{"formula": "vitreous Zn2SiO4", "case": "reaction Si-O + HF → Si-F + H-O of one molecule with one Si-O bond, at one 1.6 Å bond chosen for a low-energy saddle point, where the Si under attack has 4 O neighbours and the leaving O has 1 Si and 1 Zn, its other bond lying at 109° to this one", "xc": "r2SCAN+rVV10", "remark": "this method missed its lab check on reaction energies; a learned potential made the glass; other bonds change too; the search is unsure in glasses with a metal", "reaction energy (from the free gas and the empty glass, negative if favourable) [eV]": -1.11}